crystalline germanium (Fd-3m) with 8.1×10²⁰ cm⁻³ of silicon impurities occupying 1.85% of the lattice sites, periodic array of neutral dopants, at the undoped r2SCAN lattice by DFT-r2SCAN -> ⟨Δa/a⟩ expected on full cell relaxation -0.087 %, Δa/a per unit doping concentration -1.07 Å3
ordered Hf0.5Zr0.5O2 in Cmmm, substitutional W on the Hf site (W_Hf) by r2SCAN with HSE06 band edges (remark: such peaks were too low in GaN) -> emission maximum assuming radiative hole capture by a center of charge +1 1.93 eV
4H-silicon carbide, substitutional Ir on the Si site (Ir_Si), 4H polytype, hexagonal (h) Si site, charge +1, no free-carrier scattering, 1e20 defects/cm³, averaged over directions by HSE06 (partly with r2SCAN force constants) + T-matrix and Boltzmann transport (remark: the same calculation in r2SCAN missed its lab check on dopants that give free carriers; the defect's scattering is probably a little low; from a small supercell, whose images affect the defect strongly) -> κL (300 K, defect IFC perturbation only) 343 W m-1 K-1
baddeleyite-type hafnium oxide, substitutional Sc on the Hf site (Sc_Hf) by DFT-HSE06 (remark: less sure for a partly filled d or f shell; a charge may not be stable; the host's gap may be too narrow; not checked against measurements) -> (2+/1+) double donor level above the valence band 0.28 eV, (2+/1+) double donor level below the conduction band 5.40 eV
Ruddlesden-Popper phase Sr3Ti2O7 with 2 Sn substituted for Ti in a cell of 2 formula units, lowest arrangement found, stress-free, space group P21/m, the ideal Ruddlesden-Popper cell's axes a ≤ b by DFT-PBEsol (remark: not checked against measurements) -> unit-cell dimension a 3.983 Å, b 3.983 Å, unit cell parameter c 20.306 Å, formula unit volume Vfu 161.10 Å3, mean octahedron–anion–octahedron bond angle 168.5 deg, maximum deviation from 90° of the angles between lattice vectors 0.6 deg
clean (100) surface of TiN, reaction Ru(dmbd)(CO)3 → Ru(dmbd)(CO)2* + CO* (Ru(dmbd)(CO)3 = tricarbonyl(2,3-dimethylbutadiene)ruthenium) at a full inhibitor layer of acetic acid (bound by AcOH → C2H3O2* + ½ H2; 5.6 per nm²), less one molecule per cell,, 1.78 nm² cell, gas at 10 Pa by transition-state theory on r2SCAN+rVV10 (remark: not checked against measurements; its electronic state is in doubt; no saddle was found; the product can fall back, so it assumes a further step that takes 1 s; the products lie above the transition state; with estimated vibrations) -> log10 of the net turnover frequency in s⁻¹ at 150 °C, neglecting competing reactions -15.9, log10 of the net turnover frequency in s⁻¹ at 250 °C, neglecting competing reactions -16.0, log10 of the net turnover frequency in s⁻¹ at 350 °C, neglecting competing reactions -16.0
CuAl2 in I4/mcm, free-standing 1.41 nm thick (110) film, 13 atomic layers, both faces Al-terminated and cut 1.35 Å above the next Al layer, 300 K, current along [1-1-1] by RPBE on rescaled r2SCAN geometries (remark: not checked against measurements) -> ballistic electrical conductance per unit transverse length 14.2 G₀/nm, conductance per unit cross-section in the ballistic limit 0.764 ×10¹⁵ S/m², ballistic conductance per area normalized to the bulk value 0.787, CRTA conductivity divided by the bulk value at identical τ 0.637
polar o-Hf0.5Zr0.5O2 with 6.25% of the cations replaced by Al and 1.56% of the O sites left vacant as compensation, (001) film at 0% biaxial strain, one quasi-random Hf15Zr15Al2O63 cell, uniform polarization reversal with oxygen crossing the cation planes, through Pbcm by r2SCAN+rVV10 (remark: this method missed its lab check; real films switch at far lower fields) -> intrinsic Ec from the steepest slope of the path (forward) 17.9 MV/cm, theoretical intrinsic coercivity from the steepest slope of the polarization-reversal path, backward 14.7 MV/cm
Mo in Im-3m, randomly placed interstitial N atoms, 12.0 per 100 lattice sites by DFT-PBEsol -> shortest N–N distance 2.63 Å, minimum N–Mo nearest-neighbor distance 1.90 Å, shortest Mo–Mo distance 2.46 Å
a-In-Ga-Zn-O (In:Ga:Zn = 4:1:1) containing an H_i defect, mean over sites by DFT-HSE06 (remark: a learned potential made the glass; not checked against measurements; the RPA puts such levels lower in energy) -> (+1/-1) transition level below the conduction band minimum (only hydride configurations counted for charge -1) -1.12 eV
amorphous InGaZnO4, Ga atom (bonded to 4 O; 2.66 Å from the defect) at interstitial H (charge -1; as a hydroxyl; nearest metals In at 2.5 Å, Ga at 2.6 Å, Ga at 2.7 Å, In at 2.8 Å and Ga at 2.9 Å) by DFT-r2SCAN (remark: not checked against measurements; a learned potential made the glass; metals trap two of the electrons, and in HSE06 such forms are almost never as stable as charge +1; without the cell's charged background, about 0.2 eV higher per unit of positive charge; with the core hole its sign may differ) -> Ga 1s XPS binding energy shift (initial-state approximation) referenced to the mean of all Ga sites in the defect-free film -0.03 eV, initial-state gallium 1s core-electron binding energy minus that of the same atom without the defect 0.23 eV
(101) surface of α-cristobalite SiO2 with a single-silanol density of 4.9 nm⁻², adsorbed product of the step O-SiMe2(NMe2)* + O3 → O-SiMe2(NMeCH2-OOOH)* (earlier: SiMe2(NMe2)2 binds at O-H and loses NMe2 as HNMe2), coverage 0.61 per nm² by r2SCAN on r2SCAN+rVV10 geometries (remark: the product may have lower forms) -> change in the vacuum energy level from the adsorbate-free to the adsorbate-covered surface -0.61 eV
zinc-blende boron nitride, substitutional Ga on the B site (Ga_B), neutral, 1e20 defects/cm³ by PBEsol (partly with r2SCAN force constants) + T-matrix and Boltzmann transport (remark: the same calculation in r2SCAN missed its lab check) -> κL (300 K, defect mass perturbation only) 368 W m-1 K-1, κL (300 K, defect IFC perturbation only) 587 W m-1 K-1
polar o-HfO2 with 3.12% of the cations replaced by Ca and 1.56% of the O sites left vacant as compensation, clamped to the polar phase's (001) plane at 0% biaxial strain, in its own lowest orientation, one quasi-random Hf31CaO63 cell by DFT-PBEsol (remark: not checked against measurements) -> energy relative to the polar orthorhombic Pca2_1 film 0.0 meV per formula unit
free pair of neutral arsenic atoms, lowest electronic state found, head-on collision, by centre-of-mass energy by scalar-relativistic LDA (remark: not checked against measurements) -> distance of closest approach r0 at E = 1000 eV 0.594 Å, distance of closest approach r0 at E = 3000 eV 0.4138 Å
t-HfO2:Mn (P42/nmc) with 6.25% Mn on the cation sublattice and 3.12% charge-compensating V_O on the O sublattice, stress-free, one quasi-random Hf30Mn2O62 cell by r2SCAN+rVV10 (remark: the tetragonal cell is distorted, and is tetragonal only on average) -> mean Mn charge state from Bader partitioning, positive for electron loss 1.52 e, mean Hf charge state from Bader partitioning, positive for electron loss 2.73 e, mean O charge state from Bader partitioning, positive for electron loss -1.37 e
Heusler ScPd2In in Fm-3m, r2SCAN structure by DFT-PBEsol (remark: the lattice has imaginary phonons at 295 K in one or more functionals) -> ballistic-limit conductance per cross-sectional area, current crossing the (001) plane 0.691 ×10¹⁵ S/m², ballistic-limit conductance per cross-sectional area, current crossing the (110) plane 0.753 ×10¹⁵ S/m², ballistic-limit conductance per cross-sectional area, current crossing the (111) plane 0.803 ×10¹⁵ S/m²
gas-phase dissociation Sn(OH)(Me-amd)⁺ → Sn(OH) + Me-amd⁺ (rearranged), Me-amd: N,N'-dimethylacetamidinato by ωB97M-V//ωB97X-D3(BJ) (remark: not checked against measurements) -> D(0 K) 4.23 eV
BI3 adsorbed on Cu(111) by rev-vdW-DF2 (remark: this method missed its lab check; some starts fell apart, so it may be short-lived) -> adsorption energy (negative values indicate binding) -1.91 eV, formation energy E_f with respect to gaseous HI, BH3 and H2 -3.61 eV
Si dangling bond with mixed back-bonding (two O, one Si) near SiO2-covered Si(110), 1.4 Å into the amorphous SiO2 from interface 1, Fermi level at the VBM of Si, against H2 molecules by HISS (remark: one site in one model; not checked against measurements) -> defect formation energy from the H-passivated site, charge state +1 0.86 eV, defect formation energy from the H-passivated site, charge state 0 1.63 eV, defect formation energy from the H-passivated site, charge state -1 3.55 eV
single ruthenium adatom on the (0001) surface of cobalt whose outermost layer is 25 at.% ruthenium by transition-state theory on RPBE (remark: not checked against measurements; the added element's arrangement is assumed) -> k_hop per path along the easiest direction (T = 25 °C) 950000 s⁻¹, k_hop per path along the easiest direction (T = 100 °C) 1.8e+07 s⁻¹, k_hop per path along the easiest direction (T = 250 °C) 5e+08 s⁻¹, k_hop per path along the easiest direction (T = 400 °C) 3.2e+09 s⁻¹
adsorbate-free buckled-dimer Si(100)-p(2×2) surface, one impact of a neutral 50 eV Ar atom, incident at 75° from the normal, on a line that passes 0.90 Å from Si at the top and 1.96 Å from Si 0.7 Å below the top, slab at 0 K, depths below the host's highest atom, negative above it by r2SCAN molecular dynamics (remark: one trajectory, not a mean) -> projectile dNN (t = 112.8 fs) 3.89 Å
free-standing (110) film of 10 cation layers cut from zinc blende (F-43m) ZnO, indexed on a 4.5 × 4.5 × 4.5 Å cell, bare by r2SCAN+rVV10 (remark: not checked against measurements) -> layer-averaged cation Bader charge (cation layer 1 from the surface, mean of top and bottom) 1.22 e, layer-averaged cation Bader charge (cation layer 2 from the surface, mean of top and bottom) 1.25 e, layer-averaged cation Bader charge (cation layer 3 from the surface, mean of top and bottom) 1.25 e, layer-averaged cation Bader charge (cation layer 4 from the surface, mean of top and bottom) 1.26 e, layer-averaged cation Bader charge (cation layer 5 from the surface, mean of top and bottom) 1.26 e
electron-impact ion-pair formation from gas-phase CoCl2(OH2) giving CoCl(OH2)⁺ and Cl⁻ by CCSD(T)//ωB97X-D3(BJ) (remark: not checked against measurements) -> minimum energy thermochemically required for the reaction at 0 K 7.79 eV